DFT results

Crystal; Functional; Remark; Result
a-Zr50Mo28Ni12B10; r²SCAN; a learned potential made the glass; "density 7.488 g/cm3; mean coordination 12.117; mean nearest-neighbour bond distance 2.946 Å; energy of formation from the elements -0.028 eV/atom"
a-Ni0.8P0.2; r²SCAN; a learned potential made the glass; density 8.20 g/cm3
melt-quenched amorphous In2O3-SiO2-Ga2O3 (42.5 mol% SiO2 and 11 mol% Ga2O3, balance In2O3); r²SCAN+rVV10; a learned potential made the glass; "density 5.463 g/cm3; modulus of elasticity 84.156 GPa; mean number of nearest neighbours around a cation 5.037; mean nearest-neighbour bond distance 2.010 Å; energy of formation from the elements -2.160 eV/atom"
melt-quenched amorphous Te41Se28Ge25Si6; r²SCAN+rVV10; a learned potential made the glass; density 4.80 g/cm3
melt-quenched amorphous Ge50S30Si11Sb9; r²SCAN+rVV10; a learned potential made the glass; density 4.05 g/cm3
a-Co86P14; r²SCAN; a learned potential made the glass; "density 8.361 g/cm3; mean coordination 12.335; mean nearest-neighbour bond distance 2.493 Å; energy of formation from the elements -0.036 eV/atom"
melt-quenched amorphous Si0.64Mg0.27Ca0.09O1.13N0.34; r²SCAN+rVV10; a learned potential made the glass; density 2.78 g/cm3
melt-quenched amorphous Se53Ge38In9; r²SCAN+rVV10; a learned potential made the glass; density 4.98 g/cm3